Computed values

## CuAlF5 [C2/c, No. 15]
r²SCAN+U+rVV10 results
bulk modulus: 68 GPa